Formula	Case	Method	Remark	ε(+2/+1) above EV of bixbyite In2O3 [eV]	Transition level below conduction band of bixbyite In2O3 (+2/+1) [eV]	+2/+1 CTL referenced to the VBM of amorphous Al2O3 [eV]	E_CBM(a-Al2O3) − ε(+2/+1) [eV]	ε(+1/0) above EV of bixbyite In2O3 [eV]	Transition level below conduction band of bixbyite In2O3 (+1/0) [eV]
O vacancy near the interface of amorphous Al2O3 on cubic bixbyite In2O3(001)	7.2 Å inside c-In2O3 (bixbyite) from interface #2, site with 4 In neighbours	HSE06 hybrid DFT	one site in one model; one charge is only metastable; this method missed its lab check	2.76	-0.16	2.37	3.07	2.79	-0.19